Within RPBE//rev-vdW-DF2, the HI* dissociation step to H* + I* on IrAl(110), Al/Ir termination, 4.9 I per nm² precoverage (in-plane cell area 1.02 nm²) (remark: the reactant is unbound in this method, so this means little) is found to have a forward barrier E_a,fwd, referenced to the adsorbed reactant of 0.18 eV. Within r2SCAN on HSE06 geometries, the (Sn_Ge–V_Si) defect complex in zincblende Si0.5Ge0.5 (an ordered alloy, charge 0, spin 1, about C3v symmetry, nucleus: Sn with 3 Si at 2.69 to 2.70 Å, part of the defect, 3.12 Å from the atom with the most spin) (remark: the ground state is unsure; probably depends on the cell's size; the isotropic part lacks core polarization) is found to have an isotropic ¹¹⁹Sn hyperfine coupling constant A_iso of 179 MHz and an anisotropic ¹¹⁹Sn hyperfine coupling constant b (A∥ = a + 2b) of 5.70 MHz.